Computed values

r²SCAN predicts that calcium in hexagonal close-packed cobalt at 450 K has a free energy of segregation to grain boundaries of -1.506 eV, a segregation energy at the deepest site of -1.400 eV and a volume added per dissolved atom of 13.019 Å³. r2SCAN+rVV10 with HSE06 band edges predicts that Ga(100) [Cmce] deposited on BeO(10-10) [P63mc] (remark: this method failed a lab check: a barrier's change between two metals on one substrate) has an electron barrier of 4.83 eV and a hole barrier of 4.77 eV.